formula	symmetry	method	remark	formation enthalpy [eV per atom]
HfV2WN4	Pmm2	optB88-vdW	doubtful: it includes the strain energy of another functional's geometry	-1.29
SnSbAsO6	P312	r2SCAN	-	-1.37